| Crystal | Symmetry | Case | Method | Remark | Result |
|---|---|---|---|---|---|
| HfSn<sub>3</sub>S<sub>8</sub> | Pmmm | - | GGA-PBEsol | doubtful | mean density of states in a window of roughly ±0.4 eV centred on E<sub>F</sub> 0.211 states/eV per atom |
| Al3B3N5As | Amm2 | - | r²SCAN+D3(BJ) | doubtful | mean density of states in a window of roughly ±0.4 eV centred on E<sub>F</sub> 0.149 states/eV per atom |
| tungsten disulfide | P2<sub>1</sub>/c | - | PW91 | - | mean density of states in a window of roughly ±0.4 eV centred on E<sub>F</sub> 0.260 states/eV per atom |
| WSeO<sub>6</sub> | Pmma | using the WMoO<sub>6</sub> cell parameters | GGA-PBE | doubtful | mean density of states in a window of roughly ±0.4 eV centred on E<sub>F</sub> 0.476 states/eV per atom |
| Ta<sub>2</sub>Nb<sub>5</sub>VN<sub>8</sub> | P3m1 | - | GGA-PBEsol | - | mean density of states in a window of roughly ±0.4 eV centred on E<sub>F</sub> 0.406 states/eV per atom |
| Li<sub>4</sub>Fe<sub>3</sub>CoO<sub>8</sub> | R-3m | - | GGA-PBEsol | doubtful | mean density of states in a window of roughly ±0.4 eV centred on E<sub>F</sub> 0.492 states/eV per atom |
| Ti<sub>4</sub>Hf<sub>4</sub>CN<sub>7</sub> | Amm2 | at 20 gigapascals | GGA-PBE | - | mean density of states in a window of roughly ±0.4 eV centred on E<sub>F</sub> 0.308 states/eV per atom |
| Ru<sub>3</sub>WO<sub>8</sub> | R-3 | under biaxial strain of +0.8% in the (0001) plane | GGA-PBE | - | mean density of states in a window of roughly ±0.4 eV centred on E<sub>F</sub> 0.638 states/eV per atom |
| Lu<sub>2</sub>Bi<sub>2</sub>AsCl | P3m1 | - | PBE+D3(BJ) | - | mean density of states in a window of roughly ±0.4 eV centred on E<sub>F</sub> 0.645 states/eV per atom |
| WVO<sub>4</sub> | P2<sub>1</sub>/c | (001)-layered antiferromagnetic order | GGA-PBE | - | mean density of states in a window of roughly ±0.4 eV centred on E<sub>F</sub> 0.591 states/eV per atom; largest local magnetic moment (spin contribution) 1.582 μ_B; energy relative to the solution obtained from ferromagnetic initial spins 25.36 meV per V atom |
| Co2AgPd | P2/m | no spin | rSCAN | - | mean density of states in a window of roughly ±0.4 eV centred on E<sub>F</sub> 2.022 states/eV per atom |
| ordered ZrS<sub>0.5</sub>Se<sub>1.5</sub> | P3m1 | - | PBE+D3(BJ) | doubtful | mean density of states in a window of roughly ±0.4 eV centred on E<sub>F</sub> 0.275 states/eV per atom |